Simulation summary

r2SCAN+rVV10 gives NdTbBr5 (neodymium terbium bromide) (space group No. 11) a m_e* of 1.80 m_0.